Computed values

Fr<sub>2</sub>TlInCl<sub>6</sub> (Fm-3m) by PBEsol+D3(BJ)-ATM+SOC → volume per atom 31.9 Å³/atom
Ti<sub>2</sub>Pt<sub>2</sub>GeSi (R3m), (0001)-plane biaxial strain: -1% by DFT-HSE06 → calculated band-gap energy 1.64 eV
Ca<sub>2</sub>HgSi (Fm-3m) by MACE-MPA-0 (machine-learned potential) → longitudinal sound speed in the polycrystalline material 3.866 km s⁻¹, S-wave velocity of the polycrystalline material 2.304 km s⁻¹, Debye temperature (elastic) 259.6 K
Ga<sub>3</sub>AlO<sub>6</sub> (R-3) by MACE-MPA-0 (machine-learned potential) → volume per atom 9.9 Å³/atom
rocksalt InP (Fm-3m), uniaxial strain ∥ [111]: -2.25%, transverse dimensions constant by DFT (LDA) → density of states within about 0.2 eV of the Fermi energy 0.533 states/eV per atom, ⟨v<sub>F</sub>⟩ 7.607 10⁵ m/s, elastic strain energy 4.376 meV per atom, tension-positive uniaxial stress -3.232 GPa
BeMgZn<sub>2</sub>S<sub>4</sub> (P-42m), (100)-plane biaxial strain: -1.5% by DFT-HSE06 → calculated band-gap energy 4.14 eV
Sc3Co2Ga (P4/mmm), -2.4% uniaxial strain along [001] by DFT-PBEsol → calculated band-gap energy 0.00 eV
Sc<sub>2</sub>Ag<sub>3</sub> (I4/mmm), at 5 GPa by mBEEF → volume per atom 18.3 Å³/atom
HfNbGaC (P-3m1) by SevenNet-l3i5 (machine-learned potential) → incompressibility 157 GPa
Ag<sub>2</sub>HgSnSTe<sub>3</sub> (Cm) by DFT-PBEsol (remark: without LO-TO splitting) → maximum zone-center phonon frequency (no LO-TO splitting) 288 cm-1
SrPt<sub>3</sub>Ga<sub>2</sub> (P6/mmm) by DFT-PBEsol → C<sub>33</sub> 278.0 GPa, C<sub>44</sub> 60.59 GPa, directionally averaged bare plasma frequency 5.620 eV, intraband plasma energy for polarisation parallel to the basal plane 3.141 eV, Drude plasma frequency for light polarized along c 8.661 eV, orientationally averaged ρλ figure of merit 15.50 10⁻¹⁶ Ω m²
ZrTe (Fm-3m) by MGGAC → density of states within about 0.2 eV of the Fermi energy 0.992 states/eV per atom, ⟨v<sub>F</sub>⟩ 5.821 10⁵ m/s
MgHg<sub>4</sub>STe<sub>4</sub> (I-4m2) by MACE-MPA-0 (machine-learned potential) → C<sub>44</sub> 18.92 GPa, ν<sub>VRH</sub> 0.332, longitudinal sound speed in the polycrystalline material 2.914 km s⁻¹, S-wave velocity of the polycrystalline material 1.460 km s⁻¹, Debye temperature (elastic) 149.8 K
BeZn3S4 (P-43m), +0.8% uniaxial strain along [001] by HSEsol → calculated band-gap energy 3.86 eV
Ta<sub>5</sub>W<sub>3</sub>N<sub>8</sub> (C2/m) by DFT-PBEsol → volume per atom 10.3 Å³/atom
KRbNaBiF<sub>6</sub> (F-43m), with the lattice vectors of KRbNaInF<sub>6</sub> by DFT-r2SCAN → lowest zone-center optical phonon frequency (negative if imaginary) -111.3 cm-1
Ruddlesden-Popper Sr<sub>3</sub>Fe<sub>2</sub>O<sub>6</sub>, shear strain of +1.5% between the [001] and [110] directions by PET-OMat-S (machine-learned potential) (remark: not the ground state) → lowest zone-center optical phonon frequency (negative if imaginary) 78.84 cm-1
Ca<sub>2</sub>AuP (Fm-3m) by DFT (LDA) (remark: doubtful: the gap is so narrow that the bands may be inverted) → effective mass of electrons 0.12 mₑ
SrMgAl<sub>4</sub> (Cmmm) by DFT-HSE06 → volume per atom 22.4 Å³/atom
LiPbAs (P4/nmm) by PET-OMAD-S+D3(BJ) (machine-learned potential) → volume per atom 20.3 Å³/atom
RuNiSn<sub>4</sub> (R-3m) by DFT-PBEsol → enthalpy of formation -0.17 eV per atom
MgCdS<sub>2</sub> (I-42d) by HSE12s → calculated band-gap energy 3.32 eV
ZnGa<sub>2</sub>STe<sub>2</sub>Se (P1), (100)-plane biaxial strain: +0.8% by DFT-r2SCAN → calculated E<sub>g</sub> (direct) 1.391 eV
SrMgGa3 (I-4m2) by SevenNet-0 (machine-learned potential) → C<sub>44</sub> 11.34 GPa, ν<sub>VRH</sub> 0.375, longitudinal sound speed in the polycrystalline material 3.377 km s⁻¹, S-wave velocity of the polycrystalline material 1.511 km s⁻¹, Debye temperature (elastic) 179.5 K